Within r²SCAN with HSE06 band edges, a Sn substitutional on Bi in rhombohedral Bi6SeO12 in R-3, no. 148 is found to have an emission width at 300 K (hole capture at charge -1) of 0.79 eV.

A Co substitutional on Li in orthorhombic LiVO2(TeO3) in P2_12_12_1, no. 19 was studied in r²SCAN with HSE06 band edges (remark: further charges may be stable), where its emission width at 300 K (hole capture at charge 0) equals 0.67 eV.

A vanadium substitutional on Mg in orthorhombic MgSe2O5 in Pbcn, no. 60 was studied in r²SCAN with HSE06 band edges, where its emission width at 300 K (hole capture at charge 0) equals 0.63 eV.

Within r²SCAN with HSE06 band edges, a W substitutional on Nb in orthorhombic Nb2O2(SO4)3 in Pna2_1, no. 33 (4a (0.06, 0.12, 0)) is found to have an emission width at 300 K (hole capture at charge 0) of 0.80 eV.

S on the Zn site in cubic Zn4P6N12S in I-43m, no. 217 was studied in r²SCAN with HSE06 band edges, where its emission width at 300 K (electron capture at charge -1) equals 0.51 eV.

A W substitutional on Ta in 6H-Ba4Ta2O9 in P6_3/m, no. 176 was studied in r²SCAN with HSE06 band edges (remark: further charges may be stable), where its emission width at 300 K (hole capture at charge 0) equals 0.68 eV.

A Nb substitutional on W in monoclinic BaW2TeO9 in P2_1, no. 4 (2a (0.28, 0.52, 0.26)) was studied in r²SCAN with HSE06 band edges, where its emission width at 300 K (electron capture at charge 0) equals 0.72 eV.

Within r²SCAN with HSE06 band edges, W on Lu's site in Lu2WO6 in P2/c (site 4g at 0.3 0.32 0.92) (remark: further charges may be stable) is found to have an emission width at 300 K (hole capture at charge +2) of 0.66 eV.

Interstitial O in orthorhombic CaTiO3 in Pnma was studied in r²SCAN with HSE06 band edges (remark: By its imaginary polar vibration the perfect crystal would distort at 0 K, and these numbers are for the undistorted form), where its emission width at 300 K (electron capture at charge +1) equals 0.66 eV.

Within r²SCAN with HSE06 band edges, Nb on Si's site in Si5O(PO4)6 in R-3 (site 6c at 0 0 0.18) is found to have an emission width at 300 K (hole capture at charge 0) of 0.82 eV.

Within r²SCAN+rVV10 with HSE06 band edges, a Si substitutional on Al in orthorhombic CH10AlFN2O6P2 in Cmcm, no. 63 is found to have an emission width at 300 K (hole capture at charge 0) of 1.30 eV.

Within HSE06, a Sb substitutional on Sn in stannite Cu2CdSnS4 in I-42m, no. 121 is found to have an emission width at 300 K (hole capture at charge 0) of 0.34 eV.

A missing Zn atom in ilmenite-type ZnGeO3 was studied in r²SCAN with HSE06 band edges (remark: further charges may be stable), where its emission width at 300 K (electron capture at charge -1) equals 0.69 eV.